Within r2SCAN with HSE06 band edges, tetragonal As₂CuGa₃Se₂ [P-4m2, #115] is found to have a p-type Fermi-level pinning energy relative to the valence band maximum of -0.10 eV and an n-type doping limit below the CBM of 0.07 eV.
orthorhombic CdSe₄Zn₃ [Amm2, #38] was studied in r2SCAN+rVV10 with HSE06 band edges, where its p-type Fermi-level pinning energy relative to the valence band maximum equals -0.39 eV and its n-type doping limit below the CBM equals -0.23 eV.
orthorhombic Al₅As₃S₃ [Pmm2, #25] was studied in r2SCAN with HSE06 band edges, where its p-type Fermi-level pinning energy relative to the valence band maximum equals 0.44 eV and its n-type doping limit below the CBM equals -0.05 eV.
SrZrF6 [Cmme] was studied in r2SCAN with HSE06 band edges (remark: only lower bounds), where its p-type Fermi-level pinning energy relative to the valence band maximum equals 0.85 eV and its n-type doping limit below the CBM equals 0.89 eV.
Within r2SCAN with HSE06 band edges, AlAsO4 [P3121] (remark: only lower bounds) is found to have a p-type Fermi-level pinning energy relative to the valence band maximum of 1.41 eV.
Within r2SCAN with HSE06 band edges, tetragonal hafnium germanate [I4₁/a, #88] is found to have a p-type Fermi-level pinning energy relative to the valence band maximum of 1.14 eV and an n-type doping limit below the CBM of 1.31 eV.
trigonal AlO₃Si [P-31m, #162] was studied in r2SCAN with HSE06 band edges, where its p-type Fermi-level pinning energy relative to the valence band maximum equals 1.76 eV and its n-type doping limit below the CBM equals 2.44 eV.
trigonal FRhS [P3m1, #156] was studied in r2SCAN+rVV10 with HSE06 band edges, where its p-type Fermi-level pinning energy relative to the valence band maximum equals -0.30 eV and its n-type doping limit below the CBM equals -0.64 eV.
Within r2SCAN with HSE06 band edges, anatase titania is found to have a p-type Fermi-level pinning energy relative to the valence band maximum of 1.74 eV and an n-type doping limit below the CBM of -0.94 eV.
Bi2Se2S [R3m] was studied in r2SCAN+rVV10 with HSE06 band edges, where its p-type Fermi-level pinning energy relative to the valence band maximum equals 0.16 eV and its n-type doping limit below the CBM equals -0.15 eV.
Within r2SCAN+rVV10 with HSE06 band edges, BaMg5Bi4 [P-3m1] is found to have a p-type Fermi-level pinning energy relative to the valence band maximum of -0.17 eV and an n-type doping limit below the CBM of -0.29 eV.
orthorhombic magnesium selenate [Cmcm, #63] was studied in r2SCAN with HSE06 band edges (remark: only lower bounds), where its p-type Fermi-level pinning energy relative to the valence band maximum equals 1.25 eV and its n-type doping limit below the CBM equals 1.21 eV.
Within r2SCAN with HSE06 band edges, Al3O3N [R-3m] is found to have a p-type Fermi-level pinning energy relative to the valence band maximum of 2.88 eV and an n-type doping limit below the CBM of 1.32 eV.
Within r2SCAN+rVV10 with HSE06 band edges, chalcopyrite silver gallium diselenide is found to have a p-type Fermi-level pinning energy relative to the valence band maximum of -0.25 eV and an n-type doping limit below the CBM of 0.42 eV.
Within r2SCAN+rVV10 with HSE06 band edges, rhombohedral tin sesquioxide [R-3, #148] is found to have a p-type Fermi-level pinning energy relative to the valence band maximum of 0.37 eV.
Within r2SCAN with HSE06 band edges, orthorhombic praseodymium borate [Pnma, #62] (remark: only lower bounds) is found to have a p-type Fermi-level pinning energy relative to the valence band maximum of 0.81 eV.